Formula	Symmetry	Theory	Colour CIELAB (L*)	Colour CIELAB (a*)	Colour CIELAB (b*)	Colour CIELAB (C*)
tetragonal AlZn$_3$Au$_4$Y$_2$	No. 115	r2SCAN	84	-2	21	21
BiMgO3	Pnma	r2SCAN	54	-2	1	2
CoNiPd2	P4/mmm	r2SCAN	85	0.00	4	4
orthorhombic Zr$_4$BiTe$_3$	No. 59	r2SCAN+rVV10	74	-1	4	5
cubic GaZnCuRu	No. 216	r2SCAN	77	0.00	9	9
TbNiGa₄	Cmcm	r2SCAN	82	1	0.00	1
cubic GaRh$_2$Y	No. 225	r2SCAN	71	6	-6	8
orthorhombic Y$_3$Si$_2$	No. 71	r2SCAN	73	1	1	1
tetragonal RhSb$_2$O$_6$	No. 136	r2SCAN	49	-6	9	11
tetragonal GaIrMn$_2$	No. 123	r2SCAN	77	1	2	2
monoclinic AuSbO$_3$	No. 12	r2SCAN	46	0.00	-3	3
orthorhombic Ni$_2$Si	No. 59	r2SCAN	79	-2	8	8
SmMgPd	P-62m	r2SCAN	82	-3	14	14
Ca3Pd7B2	R-3m	r2SCAN	80	-2	6	7
orthorhombic SnAgMgSc	No. 47	r2SCAN	76	0.00	1	1
CaGaGe	Pnma	r2SCAN	77	0.00	-3	3
tetragonal TcCeAsN	No. 129	r2SCAN	72	-2	10	10
cubic In$_2$Zr$_6$H	No. 225	r2SCAN	78	-2	5	5
tetragonal Rh$_2$HfYb	No. 123	r2SCAN	74	1	12	12
hexagonal Zn$_6$Zr$_2$Mg	No. 191	r2SCAN	78	2	0.00	2
hexagonal PdY$_2$Ge$_3$	No. 191	r2SCAN	77	0.00	3	3
tetragonal Au$_4$CaBa$_3$	No. 123	r2SCAN	64	11	6	13
hexagonal Mn$_3$ScGe$_2$	No. 194	r2SCAN	74	-1	5	5
Yb3Si5	P-62m	r2SCAN	76	-2	-3	4